Computed values

Task: estimate the scalar-relativistic PBE0 result for a pair of neutral Ta and Pb atoms in vacuum (lowest state found, classical two-body scattering using the repulsive portion of V(R), COM collision energy) (remark: not checked against measurements).
Answer: σm at 100 eV 5.95 Å², σm at 300 eV 3.89 Å², σm at 1000 eV 2.28 Å² and σm at 3000 eV 1.33 Å²